First-principles data

bare monoclinic ZrO2(-111), surface Zr atom (bonded to 6 O, and to 2 F of the adsorbate; 0.4 Å below the adsorbate-free surface's top heavy atom) beside reacted XeF2 (split into Xe (on Zr) and 2 × F (on Zr)), coverage 0.75 per nm² / HSE06 ΔSCF on r²SCAN+rVV10 geometries (remark: its lab check passed, but had no case like this; other products may be lower; less sure for a transition metal in a compound) / zirconium 3d5/2 core-electron binding energy shift (ΔCEBE) from the same level in the substrate 0.11 eV